r²SCAN predicts that C at the Ir(111)/Ti(0001) coincidence interface (one solute atom per 1.02 nm², matched at 16:13 surface cells, rotated by 13.9°, Ti strained by 2.7% and 2.7%) (remark: this method missed its lab check; an idealized interface, with no sites tried inside the Ti; the interface's composition is only metastable; a lower structure may exist; the conductor would break within itself first) has a solute-induced change in the work of separation per solute atom in the Rice-Wang model, solute on the Ti side after fracture (negative = embrittling) of -1.06 eV and a solute-induced change in work of separation, with the solute on the Ti side after fracture of -0.17 J/m2.

optB88-vdW//r²SCAN+rVV10 predicts that the reaction Ru(tmm)(CO)3 → Ru(tmm)(CO)2* + CO (Ru(tmm)(CO)3 = tricarbonyl(trimethylenemethane)ruthenium) at a full inhibitor layer of butylamine (bound by BuNH2 → C4H11N*; 1.7 per nm²), less one molecule per cell, on amorphous Si$_{3}$N$_{4}$, surface groups: 4.3 NH$_{2}$/nm² + 4.3 NH/nm² (1.16 nm² cell) (remark: not checked against measurements; a lower path may exist; an unconfirmed saddle; its edge-sharing tetrahedra may be unusually reactive; one patch of a glass that a learned potential made; other bonds change too; the slab has a lower form; the top may be a constrained point on the way into the layer) has a transition-state energy referenced to the reactants at infinite separation of 0.61 eV, a barrier height measured from the adsorbed state of 1.51 eV and a TS energy on the inhibited surface relative to that on the uninhibited surface, each at its best site of -0.10 eV.

PBEsol ΔSCF on HSE06 geometries predicts that an O atom (bonded to 2 Si at 1.62 to 1.63 Å with an angle of 148°; 3.0 Å from the defect's centre; 1.1 Å into the amorphous SiO2 from the interface) at a Si dangling bond (backed by three Si, a model of the Pb1 centre) with added F (charge 0; 0.2 Å into the Si from the interface) in a stack of Si(001)–SiO$_{2}$ interface model 3 (remark: atoms' shifts narrowly missed their lab check; one small model of the interface) has an oxygen 1s binding energy minus its average over the interior of the amorphous SiO$_{2}$ lacking the defect of -0.73 eV, an oxygen 1s chemical shift excluding final-state screening, referred to the average photoemission line inside the amorphous SiO$_{2}$ film without the defect of 0.03 eV and a final-state term in ΔE$_{B}$(O 1s), taking the interior mean of the defect-free amorphous SiO$_{2}$ as zero of -0.76 eV.

r²SCAN+rVV10 on rescaled rev-vdW-DF2 geometries gives the Si-terminated IrSi(011) slab with Sb substituted at one Si site 1.5 Å below the surface (axes b < a < c) (remark: the same calculation in rev-vdW-DF2 missed its lab check on pure metals; metastable, as the impurity lies lower away from the site) a substitution energy E$_{sub}$ with SbH$_{3}$ gas minus 3/2 H$_{2}$ as the Sb reservoir and solid Si as the Si reservoir of 0.21 eV.

r²SCAN+rVV10 gives the etch step *Sr + *OH + HF(g) → *Sr-F + H2O(g) (HF turning OH into H2O, with its F going to Sr) on hydroxylated tetragonal SrTiO3(001), SrO-ended, with 3.3 OH that bridge two Sr and 3.3 lattice OH per nm² (1.21 nm² cell) (remark: the surface is metastable, as it has a lower form) a ΔZPE of reaction (separated reactants → separated products) of 0.01 eV.

r²SCAN molecular dynamics predicts that a primary Ge recoil in SiGe (F-43m, cubic) (bonded to 4 Si, 144-atom cell at 0 K, kicked along [1 0.08 0.09], 55° from pointing at a bonded neighbour, on a line that passes 1.4 Å from the Si atom 4.4 Å ahead, one trajectory after a recoil of 20.6 eV) has a final number of germanium vacancies (V_Ge) of 0.00, a final number of silicon vacancies (V_Si) of 1, a number of surviving interstitials, off-site atoms and antisites of 2, a N$_{repl}$ (same-species replacements) of 1 and a final PKA distance d$_{final}$ from its starting site of 5.4 angstrom.

rev-vdW-DF2 gives CHCH$_{2}$CCCHCHC(a) → CHCHCCCHCHC(a) + H(a) on the Ir(211) facet (remark: not checked against measurements) a reaction energy at infinite separation of the adsorbed species of -0.32 eV.

HSE06 on r²SCAN geometries predicts that an In atom (bonded to 5 O; 3.87 Å from the defect) (the lower in coupling of 2 such) at an O vacancy (charge 0; the missing O was bonded to 1 In and 2 Ga; nearest metals Ga at 1.4 Å, In at 1.9 Å, Ga at 2.0 Å, In at 3.5 Å and In at 3.6 Å) in amorphous phase of In-Ga-Zn-O with 4:1:1 cation stoichiometry (remark: such values missed their lab check, which had only other elements; a learned potential made the glass) has a ¹¹⁵In quadrupole coupling C_Q (eQV_zz/h) of -166 MHz.

LAK gives γ-molybdenum monocarbide (r2SCAN structure) a ρ₀λ product along a (constant mean free path approximation) of 16.7 ×10⁻¹⁶ Ω m², a product of bulk resistivity and electron mean free path for current along c, with constant mean free path of 22.0 ×10⁻¹⁶ Ω m² and a resistivity-mean free path product ρλ in the constant-λ approximation (from the orientationally averaged conductivity) of 18.1 ×10⁻¹⁶ Ω m².

transition-state theory on r²SCAN+rVV10 predicts that MoCl5 adsorbed on a full inhibitor layer of hexafluoroacetylacetone (enol) (bound by Hhfac → C5HO2F6* + ½ H2; 2.6 per nm²) on clean (110) facet of Mo (1.54 nm² cell, gas at 10 Pa) (remark: not checked against measurements; the adsorbed precursor has a lower state, perhaps behind a barrier; with estimated vibrations) has a common logarithm of the fraction of sites occupied by the intact molecule at equilibrium at 400 °C, disregarding reactions of -9.2.

transition-state theory on r²SCAN+rVV10 gives the reaction Hf(NMe2)4 → HfC8H24N4(H)* (in which the surface's O-H bond parts, with what it took from the surface in brackets; Hf(NMe2)4 = tetrakis(dimethylamido)hafnium) at a full inhibitor layer of iodoethane (bound by EtI → C2H5* + I*; 1.7 per nm²) on amorphous HfO2 with 6.7 OH per nm² (1.19 nm² cell, gas at 10 Pa) (remark: not checked against measurements; crowded by its periodic images; from a constrained structure, not a true saddle; one patch of a glass that a learned potential made; other bonds change too; the product can fall back, so it assumes a further step that takes 1 s; with estimated vibrations) a log10(net TOF / s⁻¹) at 150 °C, without competing reactions of 2.2, a log10(net TOF / s⁻¹) at 250 °C, without competing reactions of -2.2 and a log10(net TOF / s⁻¹) at 350 °C, without competing reactions of -5.2.

RPBE on r²SCAN geometries predicts that Si substituting for Al at the (110) antiphase boundary in ruthenium monoaluminide (Pm-3m, cubic) (with a shift of 1/2[1-11], after sliding sideways from the ideal structure) (remark: not checked against measurements) has a ΔE$_{seg}$ (site adjacent to the fault plane, nearest position, negative = segregation favored) of 0.230 eV and a segregation energy at the lowest-energy site near the fault (negative = bound) of 0.023 eV.

r²SCAN on r²SCAN+rVV10 geometries gives an O atom (in C2H3O2; bonded to C, and to Zr of the surface) of reacted acetic acid (split into C2H3O2 (on Zr) and H (on O)) on monoclinic ZrO$_{2}$(-111) hydroxylated to 4.5 bridged OH groups/nm² (coverage 0.75 per nm²) (remark: other products may be lower) a ground-state Bader charge of O of -1.29 e, a Bader charge of O with the core hole (hole charge included) of -0.75 e and a change in adsorbate Bader electron population from the ground state to the core-hole state (overestimates electron transfer) of 0.21.

r²SCAN predicts that Cl substituting for Si at the metastable form of the coincidence interface of C54 TiSi2(001) with N-terminated wurtzite AlN(000-1) (substituting on the most compressed Si site, one solute atom per 0.79 nm², matched at 4:9 surface cells, rotated by 0.1°, AlN strained by 2.5% and 1.9%, with a the shortest axis and c the longest) (remark: not checked against measurements; an idealized interface, with no sites tried inside the AlN; the clean interface may be only metastable) has a solute segregation energy, referenced to a substitutional site in bulk TiSi$_{2}$ (negative values favour segregation) of -0.16 eV.

rev-vdW-DF2 gives cyclo[C(CH$_{3}$)CH$_{2}$CH$_{2}$CH$_{2}$CH](ads) on Al$_{3}$Sc(111), Al/Sc-terminated a ΔE$_{ZPE}$ upon adsorption of 0.01 eV, a q$_{ads}$ (Bader) of -0.11 e, an adsorbate-induced work function change, one adsorbate per 1.16 nm² of -0.52 eV and a highest harmonic wavenumber of the adsorbate of 3062 cm-1.

rev-vdW-DF2 predicts that HCOOH(a) → HCOO(a) + H(a) on the W(110) facet (remark: this method missed its lab check) has an activation barrier relative to the adsorbed reactant of 0.69 eV and a transition-state energy relative to the gas-phase reactant of -1.11 eV.